- Mn₂Pd₄InPb in R-3m: r2SCAN magnetization M 1.11 Bohr magnetons per atom
- Sc₄TeSe₅ in C2, +2.4% uniaxial strain parallel to [100]: PBEsol (remark: doubtful) average electron effective mass 1.20 m0